compound & space group & method & compression modulus [GPa] \\
\hline
intermetallic SrAlSn & P63/mmc & r2SCAN meta-GGA & 42 \\